{"formula": "rhombohedral HoInTe₂", "sg": "R-3m", "xc": "HSE06 with spin-orbit coupling where it matters, averaged at 300 K, over all directions", "remark": "without spin-orbit coupling", "⟨mh*⟩ (HSE06) [m₀]": 0.15}
{"formula": "Ti6GaSb", "sg": "Amm2", "case": "(122) surface", "xc": "r2SCAN", "surface energy σ [J m-2]": 1.63}
{"formula": "orthorhombic Sr₅Ga₆O₁₄", "sg": "Cmc2₁", "xc": "HSE06", "computed smallest valence-to-conduction band separation at the same k-point [eV]": 4.72, "bandgap calculated with spin–orbit coupling (SOC) [eV]": 4.72}
{"formula": "rhombohedral SrCu₂Ga", "sg": "R-3m", "xc": "r2SCAN", "computed band-gap energy [eV]": 0.00}
{"formula": "trigonal ordered Hf₀.₅Zr₁.₅N", "sg": "P-3m1", "case": "(20-21) surface", "xc": "RPBE", "*CO adsorption energy ΔE from RPBE [eV]": -2.619}
{"formula": "cubic V₆CrGa", "sg": "Pm-3", "xc": "r2SCAN", "B0 [GPa]": 171}
{"formula": "orthorhombic NaMn₂N₃", "sg": "Cmc2₁", "xc": "r2SCAN", "highest magnetic moment on any atom [Bohr magnetons]": 2.30, "magnetisation μ0M [T]": 0.00, "spin polarization ratio at the Fermi energy (absolute value) [%]": 0.00, "E(lowest non-FM order) − E(FM) [meV per magnetic atom]": -21}
{"formula": "tetragonal NbGeSb", "sg": "P4/nmm", "xc": "r2SCAN+rVV10", "B0 [GPa]": 136}
{"formula": "cubic Ni₃Al₇", "sg": "Im-3m", "xc": "r2SCAN", "V/N [A^3/atom]": 14.3}
{"formula": "tetragonal AgCuAl₂Te₄", "sg": "I-4", "xc": "r2SCANh", "computed smallest valence-to-conduction band separation at the same k-point [eV]": 2.18, "bandgap calculated with spin–orbit coupling (SOC) [eV]": 2.01, "ρ_calc [g/cc]": 5.28, "decomposition energy ΔEd (compound minus competing phases) [meV per atom]": 7}
{"formula": "1T''-niobium(IV) telluride", "xc": "vdW-DF3-opt2", "ρ_calc [g/cc]": 7.40, "decomposition energy ΔEd (compound minus competing phases) [meV per atom]": -51, "total DOS at the Fermi energy [per eV per atom]": 0.40, "measured": "density = 7.62 g/cm³"}
{"formula": "monoclinic AgSb₂Te₃Cl", "sg": "P2₁/m", "xc": "r2SCAN+rVV10", "V/N [A^3/atom]": 28.9}
{"formula": "L12 Mn₃Ge", "sg": "Pm-3m", "case": "(111) surface", "xc": "RPBE", "remark": "on the first side of (111), next to Ge and Mn", "final-state energy EFS for N₂ dissociation (adjacent fragments, RPBE) [eV]": 1.02}
{"formula": "Ba3Pt2Bi3", "sg": "Cmcm", "xc": "r2SCAN+rVV10", "B0 [GPa]": 47}
{"formula": "TaSe7F48", "sg": "R-3", "case": "(11-23) surface", "xc": "r2SCAN+rVV10", "remark": "perhaps lowered by a distortion", "surface energy σ [J m-2]": 0.07}
{"formula": "trigonal PtCuSn₂", "sg": "P-3m1", "xc": "r2SCAN, with the LDA for the positron", "perfect-crystal positron annihilation lifetime [ps]": 170.3}